PET-OMAD-S+D3(BJ) (machine-learned potential) gives Mo2SSe2Te [P2_1/m, #11] (+2.4% biaxial strain in the (001) plane) a ΔE vs. the undeformed cell of 13.33 meV per atom and an avg. in-plane stress (+ = tension) of 4.489 GPa.
LDA gives the lanthanum aluminum silicide LaAlSi [I4_1md, #109] (-1.2% biaxial strain in the (001) plane) a ΔE vs. the undeformed cell of 3.307 meV per atom and an avg. in-plane stress (+ = tension) of -2.095 GPa.
PET-OMat-S (machine-learned potential) predicts that Ti4CN3 [C2/m, #12] (+0.8% uniaxial strain along [100]) has a ΔE vs. the undeformed cell of 0.782 meV per atom and a uniaxial stress (tension positive) of 3.208 GPa.
MACE-MPA-0 (machine-learned potential) predicts that CuAu-ordered AlInAs2 [P-4m2] (+2.4% biaxial strain in the (001) plane) has a ΔE vs. the undeformed cell of 5.846 meV per atom and an avg. in-plane stress (+ = tension) of 1.466 GPa.